Computed values

With r2SCAN meta-GGA, we obtain for C7Nb10 (C2/m) a volume per atom of 13.0 A^3/atom.
Calculations on tellurium (R-3m) with GGA-PBE yield a density of 6.47 g/cm3, a signed distance to the hull of all other phases (positive above) of 45 meV per atom, a cohesive energy (E_coh) of 2.37 eV atom⁻¹ and a DOS at the Fermi level of 0.59 per eV per atom. As measured, Te (P3121) has a cohesive energy of 2 eV per atom. As measured, Te (rhombic) has a density of 6.24 g/cm³ (293 K).
With r2SCAN meta-GGA, we obtain for AlLi2Na3O8Si2 (Cmce) a volume per atom of 11.4 A^3/atom.
With r2SCAN meta-GGA, we obtain for ZnInSnN3 (Cm) a formation energy per atom of -0.06 eV atom⁻¹.
With HSE06 hybrid DFT, we obtain for TaTe2Br6 (C2/m) a calculated minimum direct energy gap of 1.44 eV.
With rev-vdW-DF2, we obtain for H2RhTi2 (I4/mmm) a formation energy per atom of -0.59 eV atom⁻¹.
With r2SCAN meta-GGA, we obtain for Li3Pb (Fm-3m) a net magnetization of 0.00 Bohr magnetons per atom.
Calculations on AgAuBi2S4 (C2/c) with r2SCAN+rVV10 yield a formation energy per atom of -0.29 eV atom⁻¹.